DFT results

HSE06 gives the O 1s core level of hexagonal ZrO [P-62m] a binding energy relative to the Fermi level of 531.11 eV.